Computed values

When IrPt3Ge4 (P21/m) (slab: large) is calculated with RPBE, the adsorption energy of H by RPBE is -0.07 eV.
When a (010)-oriented surface of Fe13Cu2Si4 (Cmcm) is calculated with RPBE, the adsorption energy of H by RPBE is 0.04 eV, the adsorption energy of CH3 by RPBE is 1.18 eV and the adsorption energy of H less that of CH3 by RPBE is -1.14 eV.
When Ni2Al2Si (P-3m1) is calculated with RPBE, the adsorption energy of H by RPBE is -0.13 eV.
We ran RPBE on a (31-1)-oriented surface of monoclinic cobalt monogermanide and found that its adsorption energy of H by RPBE is -0.15 eV.
When a (001)-oriented surface of CoNi3Ge4 (Pm) is calculated with RPBE, the adsorption energy of H by RPBE is -0.07 eV, the adsorption energy of S by RPBE is -0.79 eV and the adsorption energy of H less that of S by RPBE is 0.71 eV.
When Ni3Ga3Al (I41/acd) is calculated with RPBE, the adsorption energy of H by RPBE is -0.34 eV.
We ran RPBE on a (110)-oriented surface of NbGaSi (Fdd2) and found that its adsorption energy of H by RPBE is -0.20 eV.
We ran RPBE on a (0001)-oriented surface of ordered Cd0.0625Zn0.9375 (P-6m2) (remark: relaxed again to a c axis 8% longer than its try's) and found that its adsorption energy of H by RPBE is 0.73 eV.
We ran RPBE on the (111) surface of UWC2 (Pnma) and found that its adsorption energy of H by RPBE is -0.54 eV.
When a (110)-oriented surface of chalcopyrite copper indium sulfide is calculated with RPBE, the adsorption energy of H by RPBE is 0.28 eV.
When ZnSc11N12 (Cmmm) (slab: large) is calculated with RPBE, the adsorption energy of H by RPBE is -1.43 eV.
We ran RPBE on a (0001)-oriented surface of MnRh2Ga2Al2 (R-3m) and found that its adsorption energy of H by RPBE is -0.07 eV.
We ran RPBE on a (001)-oriented surface of V3O2(BO3) (P21212) and found that its adsorption energy of H by RPBE is -0.71 eV.
We ran RPBE on the (116) surface of ZrIn2 (I41/amd) (slab: large) and found that its adsorption energy of H by RPBE is -0.47 eV, its adsorption energy of N by RPBE is -1.32 eV and its adsorption energy of H less that of N by RPBE is 0.86 eV.
We ran RPBE on a (310)-oriented surface of Ta4N5 (I4/m) (slab: large) and found that its adsorption energy of H by RPBE is 0.02 eV.
When Pd2AlSi (P21) (slab: large) is calculated with RPBE, the adsorption energy of H by RPBE is -0.08 eV, the adsorption energy of CO by RPBE is -0.55 eV and the adsorption energy of H less that of CO by RPBE is 0.47 eV.